Calculated properties

Ca3CdO4 (space group Pmmn) by phonons at Γ and the response to a field (r²SCAN) -> static permittivity entered in the AMSET transport calculation 9.3, effective phonon energy for polar optical scattering 65 meV
chalcopyrite AgGaSe2 (space group I-42d) by phonons at Γ and the response to a field (r²SCAN) -> static permittivity entered in the AMSET transport calculation 10.6, effective phonon energy for polar optical scattering 25 meV